DFT results

Calculations on AgIBr2 [C2/m] with SevenNet-0+D3(BJ) (machine-learned potential) (remark: doubtful: it relaxed to a cell whose proportions differ from the given one's by over 8%; without LO-TO splitting) yield an ω_max(Γ) of 170 cm^-1. Calculations on TaW2Mo [Fm-3m] with PBEsol (remark: without LO-TO splitting) yield an ω_max(Γ) of 225 cm^-1.